| crystal | space group | system | theory | smallest ħω of the three localized Cl modes in a rigid host lattice [meV] | second-lowest of the three local vibrational mode energies of Cl (host atoms fixed) [meV] | ħω_max of the three Cl modes (fixed host) [meV] |
|---|---|---|---|---|---|---|
| dititanium nitride (Ti2N) | P4_2/mnm, tetragonal | chlorine trapped by the nitrogen vacancy, Cl next to 6 Ti | r²SCAN | 45 | 50 | 52 |